First-principles data

wurtzite GaN [P63mc], defect pair of a beryllium interstitial defect and a manganese-for-gallium substitution, Cs geometry, charge q = +1 by PBEsol at r2SCAN's lattice → average distance between the defect Be atom and 3 neighboring N atoms 1.689 angstrom